## lattice diffusion of Pt in fcc Rh
GGA-PBEsol results
remark: the same calculation in r2SCAN missed its lab check
activation energy for diffusion (including any defect formation energy): 3.98 eV

## intermediate in the aqueous cleavage of the Si-Si bond of SiH(OH)-SiH2 in the ring SiH(OH)(SiH2)5 (a cluster model of amorphous silicon) by water, 3 further explicit waters, in pure water, direct path with no adduct; at this point: with the bond broken and a new group on the center
ωB97M-V/SMD//B3LYP-D4 results
IAO charge on the central Si atom: 1.25 e
leaving Si atom charge (IAO): -0.30 e